| crystal | case | functional | mean Pb-S bond length [Å] | shortest intermolecular sulfur–hydrogen contact distance [Å] | shortest H···H contact between neighboring molecules [Å] | shortest intermolecular carbon–hydrogen contact distance [Å] | shortest intermolecular lead–sulfur contact distance [Å] |
|---|---|---|---|---|---|---|---|
| solid Pb(C13H22NS2)2 (C13H22NS2 has SMILES S=C([S-])N(C1CCCCC1)C1CCCCC1) | molecular solid crystallizing in P21/c, primitive cell containing 4 formula units | rev-vdW-DF2 | 2.799 | 2.65 | 2.02 | 2.70 | 3.71 |